[transition-state theory on HSE06-D3(BJ)//r2SCAN+rVV10] SiO2 (amorphous, OH surface density 4.1/nm²), etch step (*O)SiF3 + HBr(g) → *OH + SiBrF3(g) (HBr breaking the last Si-O back bond; once the site has reacted with 2 HF), at the Si that starts bonded to F at 1.56, F at 1.57, F at 1.57 and O at 1.60 Å, whose 1.60 Å bond breaks, 1.45 nm² cell (remark: r2SCAN+rVV10 missed its lab check on barriers; a lower path may exist; one patch of a glass that a learned potential made; one site of one small amorphous model; the surface is metastable, as it has a lower form): log10 of the rate of passage through the TS in s⁻¹ per free site from the gas-phase reactant at 1 Torr and 25 °C = -13.7, log10 of the rate of passage through the TS in s⁻¹ per free site from the gas-phase reactant at 1 Torr and 250 °C = -7.0, log10 of the rate of passage through the TS in s⁻¹ per free site from the gas-phase reactant at 1 Torr and 600 °C = -3.4, decadic logarithm of the barrier-crossing rate constant in s⁻¹ from the adsorbed state at 25 °C = -10.0, decadic logarithm of the barrier-crossing rate constant in s⁻¹ from the adsorbed state at 250 °C = -0.7, decadic logarithm of the barrier-crossing rate constant in s⁻¹ from the adsorbed state at 600 °C = 4.2